VPt7 [Fm-3m, No. 225], at 8 GPa by LDA (remark: doubtful) → net spin moment 0.1 Bohr magnetons per atom
AgO2F [C222_1, No. 20] by PBEsol+D3 → D(E) averaged from about 0.2 eV below to about 0.2 eV above EF 0.164 states/eV per atom
Al3AuO6 [P-1, No. 2], at 2 GPa by PBEsol → V/N 10 Å³ per atom
GdCuO3 [R-3c, No. 167] by r2SCAN → ΔHf -2.2 eV per atom
Fe5Co3Ni6 [Cm, No. 8] by PBEsol → V/N 11 Å³ per atom
BSe (boron monoselenide) [P6_3/mmc, No. 194] by rev-vdW-DF2 → bulk modulus K 102 GPa
Ga5AlN2As4 [Cm, No. 8] by SCAN (remark: doubtful: it includes the strain energy of another functional's geometry) → ΔHf -0.3 eV per atom
LaLuAl2O6 [P4/mmm] by SevenNet-0 (machine-learned potential) → ΔHf -3.3 eV per atom
FeIr2Co [Pmmn, No. 59] by PBEsol+SOC → net spin moment 0.6 Bohr magnetons per atom
CaNi2O3 [Immm, No. 71] by r2SCAN → calculated density 5.391 g/cm^3, average nearest-neighbor distance ⟨dNN⟩ 2.092 Å, lattice parameter a 3.086 Å, b 4.472 Å, c-axis lattice parameter 9.172 Å, mean Ni-site bond distance (CN = 4) 2.106 Å
NbMo3SSe7 [P3m1], +1.6% biaxial strain in the (0001) plane by r2SCAN+rVV10 → V/N 21 Å³ per atom
WNb3S7Te [Pm, No. 6] by r2SCAN+rVV10 → min. W–1NN distance 2.397 Å, maximum first-shell W–neighbour separation r_max 2.425 Å
MgPb2I6 [C2/m, No. 12] by SCAN0 → calculated smallest valence-to-conduction band gap at the same k-point 4.294 eV
Zr2RuCo [R-3m, No. 166] by HSE06 (remark: not the ground state) → calculated band-gap energy 0.0 eV
BaSrMnZn2As2O2 [I4mm, No. 107] by r2SCAN → net spin moment 0.5 Bohr magnetons per atom
Pd2NiSn4 [R-3m], +4.5% uniaxial strain along [1-100], other dimensions held by r2SCAN (remark: doubtful: the k-mesh, or the interpolation on it, may be too coarse) → min. Pd–1NN distance 2.610 Å, maximum first-shell Pd–neighbour separation r_max 2.928 Å
AgNCO [Cmcm], at 8 GPa by GLLB-SC → directionally averaged hole effective mass (harmonic mean) 0.971 mₑ
WNi3 [P6_3/mmc, No. 194] by PET-OMat-S (machine-learned potential) → ΔHf 0.0 eV per atom
CsRbH2Cl4 [I422, No. 97], at 1 GPa by HSE06 → V/N 27 Å³ per atom
NbIrAgAl [P4_2/mmc, No. 131] by r2SCAN → calculated density 10.95 g/cm^3, average nearest-neighbor distance ⟨dNN⟩ 2.754 Å, lattice parameter a 4.670 Å, c-axis lattice parameter 5.842 Å, mean Ag-site bond distance (CN = 14) 2.934 Å
In3Al2As3Sb2 [Imm2, No. 44] by r2SCAN → lattice parameter a 4.332 Å, b 4.332 Å, c-axis lattice parameter 30.55 Å, calculated density 5.021 g/cm^3, average nearest-neighbor distance ⟨dNN⟩ 2.612 Å
V5ReRu4 [P4/mmm] by r2SCAN+rVV10 → V/N 13 Å³ per atom
PbZnTe2 [P3m1, No. 156] by LDA (remark: without LO-TO splitting) → maximum zone-center phonon frequency (no LO-TO splitting) 198 1/cm
BaZrV2O8 [P-3m1, No. 164] by PBEsol → ΔHf -2.8 eV per atom